DFT results

WSrBa2O6 (space group Fm-3m), constrained to the Ba2CaWO6 lattice
functional: HSEsol
remark: without LO-TO splitting
highest optical phonon frequency at Γ: 953 1/cm

Al3V2 (space group C2/m), ε_[001] = -2%, uniaxial
functional: r²SCAN
remark: without LO-TO splitting
highest optical phonon frequency at Γ: 385 1/cm

Nb2C (space group P-3m1)
functional: HSE
remark: without LO-TO splitting
highest optical phonon frequency at Γ: 644 1/cm

TlKRb2Br4 (space group P2/m)
functional: HSE
remark: without LO-TO splitting
highest optical phonon frequency at Γ: 110 1/cm

In3SeS (space group P2/m)
functional: SevenNet-0 (machine-learned potential)
remark: without LO-TO splitting
highest optical phonon frequency at Γ: 208 1/cm

Hg2SnGeAs4 (space group I-4)
functional: GGA-PBEsol
remark: without LO-TO splitting
highest optical phonon frequency at Γ: 246 1/cm

IrPS (space group Pmn21)
functional: r²SCAN
remark: without LO-TO splitting
highest optical phonon frequency at Γ: 502 1/cm

Al2InP2As (space group P3m1)
functional: GFN1-xTB (tight binding)
remark: without LO-TO splitting
highest optical phonon frequency at Γ: 419 1/cm

RbLiSnCl6 (space group P312), at 3 GPa
functional: r²SCAN+D3(BJ)
remark: without LO-TO splitting
highest optical phonon frequency at Γ: 348 1/cm

Ag5Eu (space group F-43m)
functional: HSE
remark: without LO-TO splitting
highest optical phonon frequency at Γ: 207 1/cm

Heusler Ru2VSi, pressurized to 5 GPa
functional: SevenNet-0 (machine-learned potential)
remark: not the ground state; without LO-TO splitting
highest optical phonon frequency at Γ: 253 1/cm

LuLaN2 (space group R-3m)
functional: SevenNet-l3i5 (machine-learned potential)
remark: without LO-TO splitting
highest optical phonon frequency at Γ: 525 1/cm

MoNbN2 (space group Pmc21)
functional: SevenNet-0 (machine-learned potential)
remark: without LO-TO splitting
highest optical phonon frequency at Γ: 540 1/cm

TaMoVCrC2 (space group P4mm), +2% uniaxial strain along [110]
functional: PET-OMat-S (machine-learned potential)
remark: without LO-TO splitting
highest optical phonon frequency at Γ: 661 1/cm

CuMg4Si (space group I422)
functional: HSE
remark: without LO-TO splitting
highest optical phonon frequency at Γ: 298 1/cm

Cu2Sc2Sr3O5S2 (space group I4/mmm)
functional: GGA-PBEsol
remark: without LO-TO splitting
highest optical phonon frequency at Γ: 735 1/cm